Calculated properties

r2SCAN ΔSCF on r2SCAN+rVV10 geometries predicts that a surface Ru atom (bonded to 2 H and 9 Ru, and to F of the adsorbate; level with the adsorbate-free surface's top heavy atom; one of 3 alike) beside reacted F2 (split into HF (with H from the slab, with no bond to the surface) and F (on Ru)) on Ru(0001), with a full layer of H in fcc hollows (coverage 0.99 per nm²) (remark: its lab check passed, but had no case like this; other products may be lower) has a core-level Ru 3d5/2 binding energy (from the Fermi level, calibrated to one measured line) of 279.87 eV, a core-level Ru 3d5/2 binding-energy shift (relative to the substrate's own line) of -0.12 eV, an initial-state part of the Ru 3d5/2 shift (relative to the substrate's own line) of -0.04 eV and a final-state (screening) part of the Ru 3d5/2 shift (relative to the substrate's own line) of -0.08 eV.